Calculations on the (001) facet of Al2SiTe (I-42d) (outermost layer a half-occupied layer of Al, subsurface SiTe) with r2SCAN+rVV10 yield an empty surface states below conduction bottom of 0.39 eV and a tensile surface stress averaged over directions of 0.3 N/m. With r2SCAN+rVV10, we obtain for the (101) facet of Bi2MnSe4 (C2/m) (outermost layer Se, subsurface Se and Se) an empty surface states below conduction bottom of 0.38 eV and a tensile surface stress averaged over directions of 0.3 N/m.